Relaxed structures from a DFT study of N on O's site near the interface of amorphous HfO2 on amorphous InGa3Zn2O8

They can include metastable forms and reference structures, such as a clean host or a free molecule. Learned potentials proposed many of the starting structures, and made any amorphous part.

A periodic cell (Ga60Hf80In20NO319Zn40, net moment 1 μB), relaxed in HSE06:
520
Lattice="11 11 0 -11 11 0 0 0 25.96" pbc="T T T"
O -4.743 8.41 0.011
O 6.279 8.385 0.02
Ga 0.855 4.822 0.17
Ga 0.87 15.869 0.17
O 0.628 1.329 0.403
O 0.638 12.344 0.383
Ga 1.796 9.34 0.561
Ga -9.195 9.376 0.567
O 4.514 5.742 0.74
O -6.697 10.989 0.667
O 4.277 10.985 0.663
O 4.49 16.754 0.733
O 0.513 19.084 0.82
O -0.727 5.821 0.934
O 0.485 8.072 0.855
O -7.565 8.466 0.915
O 3.437 8.454 0.907
O -0.731 16.861 0.936
Zn -6.232 12.886 1.005
Zn 4.757 12.893 0.982
In -1.259 2.435 1.101
In -1.248 13.439 1.105
O -3.281 9.952 1.302
O 7.705 9.97 1.305
O 1.826 5.499 1.65
O -3.827 5.846 1.694
Zn -3.702 11.839 1.699
Zn 7.282 11.858 1.7
O 1.817 16.515 1.666
O -3.815 16.861 1.718
Zn -3.931 7.96 1.769
Zn 7.077 7.97 1.795
In -1.213 9.792 1.824
In 9.774 9.816 1.841
O 1.046 10.367 1.943
O -9.977 10.367 1.96
Ga -6.501 9.774 2.093
Ga 4.493 9.774 2.094
Ga 1.404 12.287 2.133
O 6.209 13.623 2.136
Zn -5.29 15.573 2.09
Zn 5.688 15.585 2.068
Ga -9.605 12.292 2.15
O -7.853 13.024 2.191
O 3.151 13.028 2.183
O -4.777 13.616 2.151
Ga 0.514 6.757 2.26
O -1.995 7.762 2.346
Ga 0.495 17.778 2.257
O 0.58 3.027 2.395
In 3.467 6.76 2.446
O 0.588 14.019 2.399
O -1.974 18.798 2.356
O -2.105 3.728 2.543
Ga -2.114 5.617 2.529
O -1.648 11.85 2.47
O 9.337 11.862 2.476
Ga -2.106 16.61 2.542
In 3.451 17.771 2.454
O -2.096 14.725 2.556
Zn 2.613 3.843 2.693
Zn 2.61 14.845 2.696
O -5.79 8.076 2.861
O 5.214 8.08 2.861
O -5.227 11.048 2.982
O 5.768 11.056 2.981
O 1.726 7.84 3.137
O 1.703 18.852 3.144
O 4.222 4.91 3.368
O 4.215 15.916 3.367
O -0.412 5.792 3.543
O -7.667 10.168 3.469
O 3.34 10.166 3.477
O -0.41 16.787 3.541
Zn -3.444 13.865 3.627
Zn 7.537 13.891 3.612
Ga 1.51 9.649 3.72
Ga -9.498 9.656 3.733
Zn -6.958 12.006 3.712
Zn 4.042 12.013 3.705
Ga 0.15 4.068 3.888
Ga 0.155 15.064 3.887
O -0.711 9.627 3.965
O -0.719 20.652 3.992
O 1.17 11.749 4.073
O -9.836 11.762 4.086
O -2.821 6.041 4.297
O -2.812 17.059 4.301
In -1.965 7.951 4.487
Ga -4.256 10.649 4.466
Ga 6.738 10.659 4.468
In -0.914 11.783 4.492
In 10.079 11.798 4.51
In -1.965 18.969 4.5
O 1.886 4.277 4.557
O 1.887 15.27 4.565
Ga -5.565 7.88 4.709
Ga 5.433 7.881 4.712
O -3.914 8.884 4.682
O 7.082 8.893 4.678
O 3.473 6.901 4.88
O -2.977 11.964 4.934
O 8.021 11.963 4.948
O 3.458 17.9 4.881
O -0.768 2.97 5.039
O -0.754 13.956 5.037
O -4.395 14.577 5.093
O 6.596 14.568 5.096
Ga 3.449 5.058 5.15
Ga 3.448 16.057 5.155
O -7.316 12.96 5.285
O 3.68 12.959 5.282
Ga -3.794 5.194 5.558
O 1.601 9.297 5.572
Ga -3.782 16.202 5.558
O 1.602 20.305 5.584
O -5.111 6.443 5.716
O 5.903 6.451 5.722
O -5.131 11.243 5.968
O 5.863 11.248 5.973
In -9.104 12.267 6.025
In 1.894 12.253 6.011
Ga 2.753 8.028 6.117
Ga 2.749 19.028 6.123
Zn -5.931 13.912 6.167
Zn 5.061 13.904 6.177
O -6.44 8.701 6.325
O 4.561 8.701 6.329
O -1.284 7.9 6.443
O -0.203 11.32 6.536
O -1.276 18.907 6.452
O -0.199 0.341 6.563
Zn 0.004 9.315 6.669
Zn 0.004 20.333 6.683
Ga -0.575 3.409 6.807
O 4.069 4.54 6.818
Ga -3.544 12.107 6.758
Ga 7.448 12.108 6.767
Ga -0.562 14.398 6.804
O 4.062 15.534 6.83
Ga -6.273 10.388 7.093
Ga 4.726 10.387 7.099
O 1.038 2.662 7.312
O -3.07 5.192 7.277
O -0.482 5.154 7.298
O 1.032 13.619 7.328
O -0.458 16.142 7.29
O -3.044 16.186 7.27
Zn -5.354 7.244 7.411
Zn 5.644 7.245 7.417
O -7.984 11.016 7.384
O 3.012 11.009 7.377
O -1.918 2.332 7.591
Ga -1.897 6.622 7.616
O -4.678 13.321 7.569
O -1.917 13.321 7.573
O 6.321 13.325 7.58
Ga -1.88 17.617 7.615
O 2.025 7.443 7.695
O 2.031 18.441 7.705
O -2.694 10.765 7.783
O 8.305 10.773 7.794
O -3.606 7.658 8.219
O 7.395 7.653 8.223
Ga -1.074 11.635 8.186
Ga 9.917 11.647 8.213
Zn 0.901 5.915 8.275
Zn 0.914 16.909 8.279
O -5.227 10.397 8.585
O 5.774 10.4 8.589
In -3.324 3.62 8.695
Ga 4.209 4.69 8.744
O 0.384 9.835 8.652
In -3.316 14.609 8.684
O 0.391 20.835 8.66
Ga -3.571 9.422 8.839
Ga 7.436 9.421 8.843
Ga 4.198 15.684 8.76
O -6.473 6.68 8.881
O 4.526 6.676 8.889
Ga -8.814 10.372 8.903
Ga 2.186 10.353 8.893
Zn 1.741 2.704 9.024
Zn 1.774 13.665 9.025
O -7.252 13.907 9.128
O 3.765 13.888 9.149
O -0.826 6.924 9.209
Zn -5.493 12.516 9.166
Zn 5.496 12.524 9.182
O -0.813 17.905 9.206
Ga 2.828 7.408 9.43
Ga 2.835 18.412 9.438
O -4.995 15.658 9.496
O 5.99 15.657 9.543
O 2.342 5.494 9.59
O -7.566 9.2 9.583
O 3.446 9.189 9.558
O 2.365 16.481 9.593
Ga -0.303 8.718 10.005
O -9.063 11.815 9.968
O 1.966 11.786 9.98
O -1.068 11.994 10.019
O 9.916 12.006 10.049
Ga -0.289 19.717 10.012
O 8.933 9.339 10.118
O -2.086 9.36 10.129
O -3.804 13.051 10.102
O 7.17 13.088 10.126
In -4.696 6.648 10.183
In 6.327 6.638 10.175
O -2.158 4.188 10.45
O -4.611 8.83 10.466
O 6.41 8.837 10.469
O -2.159 15.164 10.453
O 1.322 7.87 10.582
O 1.321 18.852 10.591
Ga -1.462 5.887 10.678
Ga -6.154 9.896 10.674
Ga 4.847 9.879 10.667
O -6.186 11.713 10.734
Ga -1.461 16.871 10.671
O 1.11 3.194 10.768
O 4.836 11.695 10.761
O 1.128 14.165 10.767
Ga -2.673 11.892 10.975
Ga 8.315 11.962 11.012
Zn 0.5 11.464 11.145
In -7.662 13.059 11.136
Zn 0.503 0.502 11.181
O -2.873 6.883 11.159
In 3.348 13.015 11.18
O -2.857 17.874 11.164
Ga 1.837 4.867 11.407
Ga 1.844 15.842 11.398
Zn -3.684 14.432 11.62
Zn 7.298 14.508 11.625
O 3.52 4.067 11.69
O -0.044 5.367 11.696
Ga -3.092 8.82 11.672
Ga 7.933 8.833 11.662
O 3.525 15.032 11.7
O -0.034 16.337 11.67
O 0.069 9.625 11.829
O 0.085 20.636 11.837
O 5.171 6.625 11.895
O -5.916 6.667 11.87
In -0.669 14.117 12.036
In -0.663 3.152 12.091
O -3.397 10.696 12.171
O 7.682 10.72 12.202
O 4.475 9.339 12.365
O -6.51 9.399 12.391
Ga 4.802 5.005 12.543
Ga 1.134 8.079 12.477
O -2.506 13.017 12.473
O 8.433 13.109 12.511
Ga 4.742 16.047 12.531
Ga 1.125 19.063 12.483
O 2.079 6.377 12.799
O 2.078 17.341 12.792
O 0.114 1.323 12.916
O -8.082 12.079 12.9
O 0.121 12.285 12.872
O 2.938 12.029 12.953
O 6.217 15.096 13.024
N -4.825 14.831 13.074
Zn -5.34 8.072 13.174
Zn 5.686 8.053 13.184
O 1.266 3.807 13.338
O 7.585 8.284 13.348
O 1.254 14.771 13.346
O -0.416 7.469 13.413
O -3.431 8.254 13.361
O -0.424 18.441 13.392
Zn -0.597 10.429 13.466
Zn 10.366 10.45 13.451
Zn 3.471 10.24 13.63
Zn -7.603 10.29 13.584
O -1.373 15.222 13.734
O -1.308 4.241 13.812
Hf 0.176 16.538 13.836
Hf 0.225 5.58 13.872
O 2.105 8.657 14.041
O 2.121 19.63 14.034
Hf 1.771 2.099 14.125
Hf -3.587 11.817 14.053
Hf 7.436 11.831 14.098
Hf 1.691 13.036 14.102
O 4.26 5.298 14.336
O 4.243 16.226 14.355
Zn -2.046 7.572 14.511
Zn -2.07 18.57 14.512
Hf 3.167 6.955 14.678
O -2.106 10.697 14.684
O 8.88 10.686 14.739
Hf 3.138 17.914 14.677
O 5.782 13.041 14.772
O -5.315 12.828 14.871
O -6.075 7.855 14.958
O 4.896 7.989 14.958
O 0.388 10.606 15.132
Hf 5.647 15.012 15.103
O 0.346 21.535 15.112
O -4.794 10.449 15.244
Hf -5.725 14.781 15.205
O 1.64 5.742 15.344
O 6.098 10.627 15.271
O -2.496 13.123 15.3
O 8.579 13.142 15.335
O 1.594 16.705 15.31
O -7.912 10.789 15.43
O -7.821 13.898 15.448
O 3.226 10.668 15.51
O 3.142 13.57 15.516
O -0.926 5.954 15.633
O -3.979 15.899 15.597
O -1.03 16.922 15.571
O -3.742 5.043 15.65
Hf -2.134 15.138 15.682
O 0.694 1.943 15.823
Hf -1.907 4.125 15.799
O 0.578 13.007 15.788
Hf -1.058 11.83 16.088
Hf 10.001 11.805 16.104
Hf 4.615 11.975 16.128
O -3.07 18.891 16.132
O -2.946 7.881 16.172
Hf 1.576 9.424 16.168
Hf 1.554 20.411 16.161
Hf -6.233 11.544 16.284
Hf -4.789 8.701 16.381
Hf 6.14 8.855 16.422
O 2.72 7.671 16.602
O 2.706 18.659 16.574
O -0.039 19.043 16.738
O 0 8.095 16.798
O -0.025 4.023 16.983
O -0.079 15.046 16.971
Hf 0.578 17.107 17.017
Hf 0.664 6.179 17.077
O 5.387 14.946 17.103
Hf 1.924 2.982 17.177
Hf 1.832 13.95 17.171
O -5.709 14.96 17.192
O -6.214 9.746 17.489
O 10.044 10.346 17.521
O -1.033 10.386 17.535
O -5.488 7.159 17.61
O 5.46 7.179 17.553
O 5.942 12.185 17.635
O -2.535 4.231 17.736
O -4.92 12.16 17.705
O -2.594 15.298 17.658
Hf -1.905 19.453 17.738
Hf -1.881 8.479 17.824
O -7.444 12.748 17.815
Hf -4.245 16.57 17.812
O -1.39 1.786 17.895
Hf -4.144 5.545 17.868
O 4.903 9.707 17.901
O 7.445 9.653 17.919
O -8.866 10.059 17.908
O 2.135 10.078 17.909
O -1.465 12.843 17.861
O 3.476 12.831 17.9
O 2.165 4.829 18.012
O -3.63 9.561 18.026
O 2.118 15.823 17.967
Hf -7.332 8.061 18.407
Hf 3.674 8.059 18.443
O 1.153 1.822 18.643
O 1.028 12.733 18.596
O -2.762 6.785 18.72
O -2.81 17.818 18.674
Hf 5.259 13.789 18.838
Hf -0.975 14.653 18.833
Hf -0.888 3.593 18.892
O -0.239 5.705 18.901
Hf -5.706 13.768 18.863
O -0.27 16.758 18.878
O 1.665 7.491 19.019
O 1.684 18.54 19.032
Hf 6.39 10.903 19.225
Hf -0.844 11.471 19.235
Hf -4.437 10.985 19.335
Hf 10.058 11.361 19.277
Hf -8.299 11.476 19.306
Hf 2.667 11.458 19.341
O -4.903 15.709 19.485
O 6.136 15.668 19.5
O -0.864 8.365 19.598
O 3.829 17.371 19.614
O -0.906 19.412 19.551
O 3.844 6.413 19.671
O 6.903 13.045 19.816
Hf 1.79 5.605 19.931
O -4.025 13.077 19.868
Hf 1.771 16.628 19.888
O -7.521 9.405 20.013
O -6.317 11.916 19.985
O 4.611 11.914 20.005
O 3.271 9.394 20.104
O 8.337 10.775 20.121
O -10.204 10.745 20.166
O 0.794 10.736 20.185
O -2.53 10.8 20.155
O -2.162 15.516 20.218
O 0.752 3.883 20.349
O -2.098 4.455 20.285
O 0.721 14.907 20.283
O -6.827 14.405 20.448
O 4.168 14.425 20.445
Hf -1.578 17.479 20.421
O -1.078 2.026 20.45
Hf -1.53 6.442 20.463
Hf 0.959 8.735 20.544
O -1.133 13.105 20.454
Hf 0.893 19.739 20.514
O 6.122 9.73 20.947
O -4.773 9.77 20.977
O 2.337 12.603 21.141
Hf 4.739 5.298 21.188
O -8.589 12.523 21.152
Hf 4.71 16.313 21.187
O 0.414 6.737 21.289
Hf -3.36 14.286 21.321
Hf 7.547 14.282 21.264
O 0.378 17.775 21.267
O -2.955 18.674 21.331
O -2.905 7.658 21.351
Hf 0.613 2.242 21.5
Hf 0.549 13.341 21.533
O 2.643 16.603 21.723
O 2.671 5.572 21.755
Hf -6.573 9.054 21.847
Hf -2.816 9.6 21.838
Hf 8.069 9.615 21.815
Hf 4.359 9.026 21.881
O -0.766 20.473 21.921
O -4.395 4.912 22.014
O -5.707 7.18 21.984
O 5.283 7.163 22.02
O -0.666 9.433 21.978
Hf -6.768 12.992 22.03
Hf 4.179 12.997 22.014
O -4.377 15.898 22.016
O 2.297 19.445 22.071
O 2.287 8.402 22.156
O -1.896 16.673 22.442
O -1.885 5.686 22.511
O 4.203 10.949 22.533
O -6.717 10.956 22.538
O -4.757 13.152 22.529
O 6.186 13.151 22.512
O -2.34 2.781 22.894
O -6.759 14.954 22.916
O 4.201 14.971 22.901
Hf -3.776 17.664 22.947
Hf -3.769 6.677 22.96
O -2.287 13.818 22.967
O 0.491 3.409 23.119
Hf 1.633 6.731 23.087
O 0.466 14.5 23.137
Hf 1.644 17.788 23.051
O 0.434 0.903 23.231
O 0.429 11.951 23.241
O -3.827 8.725 23.468
O 7.177 8.697 23.498
O -2.277 10.723 23.512
O 8.644 10.748 23.491
Hf -0.371 21.15 23.727
Hf -1.316 4.29 23.815
Hf -0.273 10.141 23.78
Hf -1.353 15.403 23.89
O 0.371 8.178 24.004
O -6.743 8.91 24.008
O 4.264 8.916 24.028
O -7.817 12.692 24.022
O 3.156 12.705 24.036
O 0.343 19.226 23.952
O 3.103 6.34 24.423
Hf -3.894 13.213 24.43
Hf 7.087 13.213 24.395
O 3.098 17.365 24.39
O 0.293 5.754 24.495
O -5.222 5.972 24.474
O 5.792 5.964 24.48
O 0.318 16.811 24.498
Hf -7.048 10.844 24.566
Hf 3.912 10.854 24.565
Hf 1.283 2.133 24.674
O -4.892 11.308 24.711
O 6.063 11.313 24.695
Hf 1.257 13.198 24.668
O -2.501 17.569 24.709
Hf 4.136 4.473 24.792
O -2.575 6.708 24.759
Hf 4.135 15.494 24.779
O -2.967 3.956 24.994
O -9.051 10.325 24.985
O 1.9 10.277 24.96
Hf -3.48 9.932 25.136
Hf 7.481 9.948 25.147
O -2.982 14.95 25.06
Hf -0.808 7.332 25.393
Hf 4.629 7.449 25.364
Hf -6.381 7.461 25.364
O -5.584 14.004 25.42
O 5.416 14.019 25.401
Hf -0.798 18.37 25.382
O -0.331 3.463 25.515
O 2.323 3.797 25.465
O -1.366 9.411 25.518
O -0.327 14.514 25.541
O 2.328 14.835 25.469
O -1.412 20.408 25.494
Zn -3.766 5.499 25.788
Zn -3.785 16.51 25.814
O -2.77 12.321 25.905
O 8.2 12.324 25.888
